{"formula": "AlGaIn2S6 (110)", "sg": "C2/c", "case": "8.3 Å film", "xc": "r²SCAN", "ionization potential [eV]": 6.43}